DFT results

DFT-r2SCAN predicts that Ca$_{4}$SrO$_{5}$ (space group C2/m, monoclinic) (temperature: 300, carriers: electrons, doping: 19) has a μ$_{e}$ (AMSET, 300 K, second-best axis) of 53 cm² V⁻¹ s⁻¹, a relative contribution of polar optical phonons to electron scattering in the pure crystal at room temperature of 98 %, an intrinsic electron–polar-phonon scattering rate at room temperature of 56.3 per ps, a μ$_{e}$ (n = 10¹⁹ cm⁻³, 300 K, AMSET) of 69 cm² V⁻¹ s⁻¹, a σ (AMSET, n$_{e}$ = 10¹⁹ cm⁻³, T = 300 K) of 110 S/cm and a maximum n-type power factor along the best axis at room temperature (AMSET) of 19.5 μW/(cm K²). DFT-r2SCAN predicts that SnZrO$_{4}$ (space group Cmmm, orthorhombic) (temperature: 300, carriers: electrons, doping: 19) has a μ$_{e}$ (AMSET, 300 K, second-best axis) of 150 cm² V⁻¹ s⁻¹, a relative contribution of polar optical phonons to electron scattering in the pure crystal at room temperature of 97 %, an intrinsic electron–polar-phonon scattering rate at room temperature of 28.4 per ps, a μ$_{e}$ (n = 10¹⁹ cm⁻³, 300 K, AMSET) of 123 cm² V⁻¹ s⁻¹, a σ (AMSET, n$_{e}$ = 10¹⁹ cm⁻³, T = 300 K) of 196 S/cm and a maximum n-type power factor along the best axis at room temperature (AMSET) of 4.6 μW/(cm K²). DFT-r2SCAN predicts that Ba3ThTe7 (space group Imm2, No. 44) (temperature: 300, carriers: electrons, doping: 19) has a μ$_{e}$ (AMSET, 300 K, second-best axis) of 18 cm² V⁻¹ s⁻¹, a relative contribution of polar optical phonons to electron scattering in the pure crystal at room temperature of 84 %, an intrinsic electron–polar-phonon scattering rate at room temperature of 96.6 per ps, a μ$_{e}$ (n = 10¹⁹ cm⁻³, 300 K, AMSET) of 49 cm² V⁻¹ s⁻¹, a σ (AMSET, n$_{e}$ = 10¹⁹ cm⁻³, T = 300 K) of 78 S/cm and a maximum n-type power factor along the best axis at room temperature (AMSET) of 23.9 μW/(cm K²).